First-principles data

compound, space group, system, experiment, functional, calculated band gap [eV]
SnSi2O6, C222, +2.4% strain applied along the [010] axis, -, PBE+D3, 3.32
WMoP2I2, P-6m2, using the WMoAs2I2 cell parameters, -, LDA, 0.00
LaAlO3 (LAO), R-3, P = 4.5 GPa, LaAlO3 (perovskite) at ambient pressure: band gap = 5.6 eV (d-state bandgap), HSE06, 5.77
MgCd2S3, Pmn21, -, -, PBEsol, 1.47
Rb2ScAgCl6, P4/mmm, +1% strain applied along the [110] axis, -, PBE, 1.75
KLiTe, P4/nmm, +2% equibiaxial strain in (001), -, HSE03, 2.97
Cd2SnGeO6, R3, using the Zn2SnGeO6 cell parameters, -, mBJ, 3.43
RuNi2Cd, Fm-3m, -, -, PW91, 0.00